DFT results

formula; symmetry; case; theory; remark; result
α-cristobalite SiO2(101) with 4.9 single silanols per nm²; -; "band of the symmetric B-O stretch of OH bonded to B (mixed with the Si-O stretch of O bonded to B and Si; motion of the slab's own bonds; one mode per cell) at the reacting site before the step B-O-H* + Hf(NMe2)4 → B-O-Hf(NMe2)3* + HNMe2 (earlier: BCl3 binds at O-H and loses Cl as HCl, then H2O replaces the grafted group's Cl with OH, releasing HCl (twice)), 1.6 nm² cell"; PBEsol; "not checked against measurements; less sure, as it couples to atoms that were held; rough, from few k-points"; infrared intensity (per cell, summed over both in-plane directions) 62 km/mol
A-type lanthanum oxide; -; Ni(La) defect, charge +1, spin 2, about Cs symmetry, nucleus: La with 7 O at 2.35 to 2.79 Å, 3.93 Å from the atom with the most spin, mean of 2 alike; DD-PBE0 on HSE06 geometries; "hardly checked against measurements for such a metal; a lower, rearranged state exists; the isotropic part lacks core polarization"; "isotropic ¹³⁹La hyperfine coupling a 4.80 MHz; axial ¹³⁹La hyperfine coupling b (A∥ = a + 2b) 0.98 MHz"
one additional Ar atom incorporated in an amorphous WN matrix; -; mean over cells, no tunneling; RPBE + harmonic transition-state theory on rescaled r²SCAN geometries and vibrations; "not checked against measurements; a most stable site has a host atom moved to another place, and a lower one may have been missed; leaves out a cell with no converged saddle; for H in metallic glasses such barriers are mostly above the measured ones; a learned potential made the glass; may be off by several orders of magnitude"; "log10 of the diffusivity in m²/s (25 °C) -82.2; log10 of the diffusivity in m²/s (100 °C) -67.1; log10 of the diffusivity in m²/s (400 °C) -40.3"
cubic cobalt disilicide; Fm-3m; (111) cleavage through a layer of substitutional Sc on Co sites, fluorite-type structure, 2.05 Sc per nm² or 1 per 4 primitive cells of the plane, neutral cell, cut between atomic planes 1.53 Å apart, with Si outermost on both sides; RPBE on rescaled r²SCAN geometries; not checked against measurements; "change in the relaxed work of separation per Sc atom (its segregation energy from the crystal to the new surface, negative if it embrittles) -1.74 eV; relative change in the relaxed work of separation (from the pure crystal's) -21.2 %; relaxed work of separation (both faces together) 2.07 J/m²"
InAl7N8; Cm; Cd on Al's site, an ordered alloy, on the 2a site with 4 N neighbours at a mean 1.91 Å; HSE06; -; "distance from the Cd atom to its nearest neighbour, N (charge +1) 2.12 Å; displacement of the Cd atom from the lattice site (charge +1) 0.10 Å"
β-gallium oxide; -; (Si(Ga) + Zn(Ga)) complex, charge 0, on the Ga site with 4 O at 1.84 to 1.87 Å; r²SCAN; -; "Bader charge of O (one atom 1.0 Å from the defect's centre) -1.49 e; Bader charge of O (mean over 2 atoms 2.2 Å from the defect's centre) -1.50 e; Bader charge of O (one atom 2.4 Å from the defect's centre) -1.29 e; Bader charge of O (one atom 2.5 Å from the defect's centre) -1.29 e; Bader charge of Ga (mean over 2 atoms 2.9 Å from the defect's centre) 2.00 e; Bader charge of O (one atom 3.0 Å from the defect's centre, the lower in value of 2 sorts there) -1.48 e"
amorphous In-Ga-Zn-O (In:Ga:Zn = 1:2:1); -; "O atom (bonded to 2 In, 1 Ga and 1 Zn; to 2 In and 1 Ga without the defect; 3.29 Å from the defect) at interstitial H (charge -1; as a hydroxyl; nearest metals Ga at 2.3 Å, Ga at 2.4 Å, In at 2.5 Å, Ga at 2.6 Å and In at 2.9 Å)"; r²SCAN; "such values missed their lab check; a learned potential made the glass; metals trap two of the electrons, and in HSE06 such forms are almost never as stable as charge +1; includes a lasting rearrangement of the glass"; "quadrupole coupling C_Q of ¹⁷O -3.34 MHz; field-gradient asymmetry η 0.78"
Si(100)(2×1)-H, one H atop each dimer atom; -; etch step I(g) → I (on its neighbour Si and a further Si), with the surface's Si-Si parted (the first reaction of I• near the Si-Si back bond of (*Si)2(*SiH)SiI), 1.18 nm² cell; HSE06-D3(BJ)//r²SCAN+rVV10 with a ωB97M-V cluster correction; "not checked against measurements; without the halogen atom's spin-orbit coupling"; reaction energy (from the separated reactants to the product) -0.23 eV
amorphous Ga-Zn oxide (Ga:Zn = 5:1); -; "O atom (neighbours Ga at 1.81 Å (which has 4 O), Zn at 1.95 Å (5 O), Zn at 2.06 Å (4 O); 2.44 Å from the defect) at an O vacancy with one H 2.9 Å away (charge -1; as H on metal; the missing O was bonded to 3 Ga; the metals nearest to the vacant site are Ga at 1.6 Å, Ga at 1.6 Å, Ga at 2.1 Å, Ga at 3.4 Å and Ga at 3.4 Å)"; HSE06 on r²SCAN geometries; "such values missed their lab check; a learned potential made the glass; metals trap two of the electrons"; "quadrupole coupling C_Q of ¹⁷O 4.52 MHz; field-gradient asymmetry η 0.69"
cubic nickel monoaluminide; Pm-3m; La(Ni) defect, rich limits set by the pure elements or spontaneous vacancies, ignoring other compounds; optB86b-vdW on r²SCAN geometries; "not checked against measurements; may not be converged with the cell's size"; "solution energy (Ni-rich, La from bulk La) 5.59 eV; solution energy (Al-rich, La from bulk La) 4.53 eV"
SiMe4 adsorbed on bare rutile SnO2(110); -; coverage 0.78 per nm², intact; r²SCAN+rVV10; -; "deformation energy of the surface 0.11 eV; deformation energy of the adsorbate 0.18 eV; interaction energy of the deformed adsorbate and surface -1.46 eV; nonlocal dispersion term of the adsorption energy -0.46 eV"
zinc-blende gallium phosphide; F-43m; Ir(Ga) defect, net spin 3 μB at charge -1 and 2 μB at charge -2; r²SCAN; "the spin is unsure; such values missed their lab check"; emission width at 0 K (hole capture at charge -2) 0.14 eV